Computed values

| compound | space group | case | functional | remark | highest zone-center phonon [cm⁻¹] |
|---|---|---|---|---|---|
| PdGeS4 | P2/m | in the unit cell of PdGeSe4 | r2SCAN+rVV10 | without LO-TO splitting | 334 |
| BaCuAgSnGe | Imm2 | - | HSE06 | without LO-TO splitting | 179 |
| MgBe2ZnSe4 | P-42m | - | PET-OMat-S (machine-learned potential) | without LO-TO splitting | 501 |
| Rb2SiF2Cl4 | C2/m | - | HSE06 | without LO-TO splitting | 852 |